{"compound": "Ti4Ni3Cu", "space_group": "Pmmm", "method": "optB88-vdW", "remark": "doubtful: it includes the strain energy of another functional's geometry", "formation energy from the elements [eV per atom]": -0.3}
{"compound": "W2O2Cl5F", "space_group": "C2/m", "method": "r²SCAN+rVV10", "remark": "doubtful: the cell and its end members may not have kept one structure", "WOF3–WOCl3 mixing energy (Cmcm endmembers as reference) [meV per atom]": -35.98}
{"compound": "Cu2TeF6", "space_group": "R-3", "method": "r²SCAN+D3(BJ)", "formation energy from the elements [eV per atom]": -1.6}
{"compound": "defect chalcopyrite manganese gallium sulfide", "system": "(001) in-plane biaxial strain of -3%", "method": "r²SCAN", "maximum local spin moment [μB]": 4.313, "elastic strain energy [meV per atom]": 6.838, "direction-averaged in-plane stress σ_ip (positive for tension) [GPa]": -1.745}
{"compound": "NbVAu2Al2", "space_group": "C2/m", "method": "BEEF-vdW", "DOS within ~0.4 eV of E_F [states/eV per atom]": 0.772, "spin polarisation near the Fermi level [%]": 15.98, "maximum local spin moment [μB]": 1.868}
{"compound": "MoGaOBr4", "space_group": "C2", "method": "rVV10", "net magnetization [μ_B/atom]": 0.1}
{"compound": "CaScCu2Si2", "space_group": "P-3m1", "system": "on the lattice of CaScCu2Ge2", "method": "r²SCAN", "mean nearest-neighbour distance [Å]": 2.621, "average Si-site bond length (3 nearest neighbors) [Å]": 2.435}
{"compound": "NbFe2Ni", "space_group": "P4/mmm", "system": "at 2.5 gigapascals", "method": "LDA (VWN)", "net magnetization [μ_B/atom]": 0.6}
{"compound": "AuPO4", "space_group": "I-4", "method": "GGA-PBEsol", "remark": "doubtful: two programs disagree under PBEsol", "CBM effective mass [m_0]": 3.84}
{"compound": "Cu2GaAlO4", "space_group": "P-3m1", "method": "GGA-PBEsol", "low-frequency dielectric constant": 10}
{"compound": "In5Ga2As3Bi4", "space_group": "R3m", "system": "using the In5Ga2As3Sb4 cell parameters", "method": "vdW-DF3-opt2", "DOS within ~0.4 eV of E_F [states/eV per atom]": 0.132}
{"compound": "BaGa3Al4", "space_group": "P4/mmm", "method": "PET-OMat-S (machine-learned potential)", "bulk modulus B [GPa]": 54}
{"compound": "Cr3Si (trichromium silicide)", "space_group": "Pm-3n", "method": "r²SCAN+rVV10", "calculated energy gap [eV]": 0.0, "experiment": "band gap 0 eV (A15, metallic, no gap)"}
{"compound": "ordered Cd0.6Hg0.4Se0.6Te0.4", "space_group": "Cm", "method": "MACE-MPA-0+D3(BJ) (machine-learned potential)", "cell volume per atom [A^3/atom]": 31}
{"compound": "ordered Mg2PdSn0.5Ge0.5", "space_group": "P-6m2", "method": "optB88-vdW", "DOS within ~0.2 eV of E_F [states/eV per atom]": 0.261}
{"compound": "Cs5AuO2Te", "space_group": "P4/mmm", "method": "HSE", "calculated energy gap [eV]": 2.2}